{"formula": "Mg-Pd-Ag compound Mg2Pd4Ag3", "sg": "C2/m", "xc": "r²SCAN", "V/N [Å³/atom]": 16.0}
{"formula": "cesium barium vanadium telluride CsBaVTe4", "sg": "P21/m", "xc": "r²SCAN+rVV10", "V/N [Å³/atom]": 39.0}
{"formula": "ScSi4B18C", "sg": "C2/m", "xc": "r²SCAN", "V/N [Å³/atom]": 9.6}
{"formula": "BaCaZnSn", "sg": "F-43m", "xc": "r²SCAN", "V/N [Å³/atom]": 31.9}
{"formula": "Y-In-Al compound Y6InAl5", "sg": "Immm", "xc": "r²SCAN", "V/N [Å³/atom]": 23.9}
{"formula": "magnesium platinum antimonide Mg8Pt6Sb", "sg": "R-3", "xc": "r²SCAN", "V/N [Å³/atom]": 18.6}
{"formula": "lanthanum yttrium scandium sulfide La4Y3ScS8", "sg": "R-3m", "xc": "r²SCAN", "V/N [Å³/atom]": 22.8}
{"formula": "Ca2Pt4Ge3As", "sg": "P-4m2", "xc": "r²SCAN", "V/N [Å³/atom]": 19.0}